First-principles data

Calculations on a Ti_Zr-v_Zr pair in baddeleyite (zirconium dioxide) (in the lowest form on its migration path) with HSE06 (remark: a rival form or path lies close; not checked against measurements) yield a lowest principal value of the elastic dipole (positive if it expands the crystal) (charge -4, Fermi level at the valence band top) of -2.5 eV, a middle principal value of the elastic dipole (positive if it expands the crystal) (charge -4, Fermi level at the valence band top) of 2.3 eV and a highest principal value of the elastic dipole (positive if it expands the crystal) (charge -4, Fermi level at the valence band top) of 19.2 eV.
Calculations on the bond scission of adsorbed IrH(CO) that gives Ir(CO)* and H* on iridium (111) with harmonic transition-state theory on rev-vdW-DF2 (remark: this method missed its lab check on barriers) yield a log10 of the forward rate constant in s⁻¹ (200 °C) of 10.7, a log10 of the forward rate constant in s⁻¹ (300 °C) of 11.2, a log10 of the forward rate constant in s⁻¹ (400 °C) of 11.5 and a log10 of the backward rate constant in s⁻¹ (300 °C, per site at unit coverages) of 12.1.
With r²SCAN ΔSCF on r²SCAN+rVV10 geometries, we obtain for an N atom (bonded to 4 W of the surface) of reacted NO (split into N (on W) and O (on W)) on clean W(110) surface (coverage 0.88 per nm²) (remark: not checked against measurements; other products may be lower) a core-level N 1s binding-energy shift (relative to N bonded to 3 H in gaseous NH3, after adding the adsorbate-free surface's work function) of -3.96 eV, an initial-state part of the N 1s shift (relative to N bonded to 3 H in gaseous NH3, after adding the adsorbate-free surface's work function) of 1.63 eV and a final-state (screening) part of the N 1s shift (relative to N bonded to 3 H in gaseous NH3, after adding the adsorbate-free surface's work function) of -5.59 eV.
Calculations on gaseous MoCl5(NMe3) (name: pentachloro(trimethylamine)molybdenum) with ωB97X-D3(BJ) yield a largest Cl-Mo-N angle of 175 degrees.
With harmonic transition-state theory on RPBE//rev-vdW-DF2, we obtain for the reaction CO2* → CO* + O* on Ru(0001) precovered with 5.9 O per nm² (1.02 nm² cell) (remark: the barrier may be too high, as the path starts above the reactants' lowest state) a log10 of the backward rate constant in s⁻¹ (300 °C, per site at unit coverages) of -1.0 and a log10 of the reaction probability per collision from the gas (300 °C, if the layer doesn't block it) of -14.8.
Calculations on a 5-layer stack of WS2 in AbA CaC BcB CaC AbA stacking (sites lettered from the bottom, anions in capitals) with r²SCAN+rVV10 (remark: not checked against measurements) yield a mean electrostatic potential at layer 5's atoms minus layer 4's (from the bottom) of -60.7 mV and an electron transfer upward from layer 4 to layer 5 of 1.70 ×10¹² cm⁻².
With r²SCAN+rVV10, we obtain for Pca21-phase ZrO2 doped with 6.25% Gd and 6.25% Ga (cation-site basis) and containing 3.12% compensating O vacancies (O-site basis) (stress-free, one quasi-random Zr28Gd2Ga2O62 cell) a density of 6.067 g/cm³ and an effective polar phonon frequency of 249 cm-1.
Calculations on N/Ti-terminated TiN(100) with adsorbed (CH3)2NNH2 with r²SCAN+rVV10//rev-vdW-DF2 (remark: the same calculation in rev-vdW-DF2 missed its lab check) yield an adsorption energy (negative if bound) of -1.30 eV and a formation energy (against CH4(g), NH3(g) and H2(g)) of 2.45 eV.
Calculations on SnNb3S6 (P63/mcm) (r2SCAN structure) with r²SCAN with spin–orbit coupling yield a ballistic conductance per area (across the (0001) plane) of 0.0389 ×10¹⁵ S/m², a ballistic conductance per area (across the (10-10) plane) of 0.249 ×10¹⁵ S/m², a ballistic conductance per area (across the (11-20) plane) of 0.249 ×10¹⁵ S/m² and a ballistic conductance per area (across the (10-11) plane) of 0.236 ×10¹⁵ S/m².
With HSE06 on r²SCAN+rVV10 geometries, we obtain for Ce-doped antipolar orthorhombic Pbca Hf0.5Zr0.5O2 with 6.25% of the cation sites occupied by Ce (clamped to the polar phase's (001) plane at 0% biaxial strain, in its own lowest orientation, one quasi-random Hf15Zr15Ce2O64 cell) (remark: not checked against measurements) an energy relative to the polar Pca21 film of -4.6 meV per formula unit.
With r²SCAN on HSE06 geometries, we obtain for v_O in C-type yttria (charge -1, spin 1/2, about C1 symmetry, nucleus: Y with 5 O at 2.28 to 2.30 Å, 4.0 Å from the atom with the most spin) (remark: hardly checked against measurements for such a metal; the orbital term is left out, and may be large; the isotropic part lacks core polarization) an isotropic ⁸⁹Y hyperfine coupling a of -52.1 MHz and an axial ⁸⁹Y hyperfine coupling b (A∥ = a + 2b) of -2.75 MHz.
With r²SCAN + Boltzmann transport with a constant mean free path, we obtain for BaIr2Si2 (P2_1/c) (r2SCAN structure, axes b < c < a) (remark: this method missed its lab check; the bands' parts of the mean Hall coefficient nearly cancel, so unequal scattering could change even its sign; so anisotropic that a polycrystal's value can lie far from the mean) an apparent carrier density from the size of the mean Hall coefficient at 295 K of 1.90 ×10²² cm⁻³ and a Hall mobility at 295 K per nm of mean free path of 0.925 cm²/(V s).